DFT results

| crystal | space group | theory | result |
|---|---|---|---|
| Sc2CuAl | Fm-3m, no. 225 | r2SCAN+rVV10 | net magnetic moment μ 0.00 μB/atom |
| Mg2Ni3Si | R-3m, no. 166 | phonons alone in r2SCAN, at 300 K | r2SCAN electron mean free path at room temperature 14.2 nm |
| Y2BiAs | R-3m, no. 166 | r2SCAN+rVV10 | net magnetic moment μ 0.00 μB/atom |
| Y3Sc3OsTe2 | P-62m | r²SCAN | charge-current spin polarization Pj (majority spin positive) 0.0 %; smallest principal plasma frequency 1.55 eV; max. eigenvalue of the ωp tensor 2.34 eV; resistivity–mean free path product 30.1 10⁻¹⁶ Ω m²; best-axis ρλ product 18.4 10⁻¹⁶ Ω m²; highest ρλ among the transport axes 44.1 10⁻¹⁶ Ω m² |